Computed values

At the DFT (r2SCAN) level, the recoil ejection of HfBr from the surface of reconstruction of clean monoclinic HfO2(001) in which 2 Br were then put in place of O at 0.9 per nm² (HfBr kicked as a unit along the outward surface normal, shared ligands included, bound by 5 Hf-O and 2 Br-Hf bonds, Hf 1.92 Å below the topmost atom, 1.06 nm² supercell, T = 0 K) shows a mean Bader charge of the O bonded to it (before the kick) of -1.27 e.
At the DFT (r2SCAN) level, the recoil ejection of MgF3 from the surface of fluorinated MgO(111), with 13.1 bridging F per nm² (MgF3 kicked as a unit along the outward surface normal, shared ligands included, bound by 3 Mg-O and 6 F-Mg bonds, Mg 0.96 Å below the topmost atom, 0.91 nm² supercell, T = 0 K) shows a mean Bader charge of the O bonded to it (before the kick) of -1.66 e.